{"formula": "gold thallium phosphide (Au2TlP2)", "sg": "No. 63", "xc": "r²SCAN", "cell volume per atom [Å³/atom]": 21}
{"formula": "spinel Sn2GeN4", "xc": "HSE", "theoretical bandgap energy [eV]": 2.0}
{"formula": "MgWO4·H2O", "sg": "No. 15", "xc": "r²SCAN", "self-trapped hole (STH) binding energy [eV]": 0.74, "hole polaron level depth (ε_pol − E_VBM) [eV]": 2.77}
{"formula": "calcium beryllium oxide (CaBeO2)", "sg": "No. 152", "xc": "r²SCAN+rVV10", "density ρ [g/cm^3]": 3.24, "decomposition energy (negative if stable) [meV/atom]": 36, "atomization energy per atom [eV per atom]": 6.07}
{"formula": "europium beryllium arsenide (EuBe2As2)", "sg": "No. 164", "case": "face: (0 0 1)", "xc": "r²SCAN+rVV10, with faces that PET-OMat relaxed and DFT didn't", "nanoparticle formation energy at a size of 5 nm, from slabs relaxed only with a machine-learned interatomic potential [eV per atom]": -0.702}
{"formula": "Ba-Ir-Ga compound Ba2IrGa", "sg": "No. 59", "xc": "r²SCAN", "cell volume per atom [Å³/atom]": 32}
{"formula": "actinium ruthenium boride (AcRu2B2)", "sg": "No. 70", "case": "element: B", "xc": "r²SCAN", "principal EFG component V_zz at B [10²¹ V/m²]": -1.03, "η_Q(B)": 0.82, "¹¹B quadrupole coupling constant C_Q [MHz]": 1.01, "ν_NQR(¹¹B) [MHz]": 0.56}
{"formula": "Ba-Rh-Pb compound BaRhPb", "sg": "No. 62", "case": "(010) facet", "xc": "GGA-PBE", "vacuum work function [eV]": 2.9}